Computed values

The reaction [C5H7O2]* + Ru(tmm)(CO)3 → [C5H7O2]Ru(tmm)(CO)2* + CO (Ru(tmm)(CO)3 = tricarbonyl(trimethylenemethane)ruthenium) at a full inhibitor layer of acetylacetone (enol) (bound by Hacac + OH* → C5H7O2* + H2O; 3.6 per nm²), less one molecule per cell, on a-Al<sub>2</sub>O<sub>3</sub> with a surface OH coverage of 7.2 per nm² (simulation cell cross-section 1.11 nm²) was studied in r²SCAN+rVV10 (remark: not checked against measurements; an unconfirmed saddle; one patch of a glass that a learned potential made; the slab has a lower form), where its E<sub>TS</sub> relative to the separated reactants equals 1.49 eV and its activation barrier from the adsorbed state equals 1.94 eV.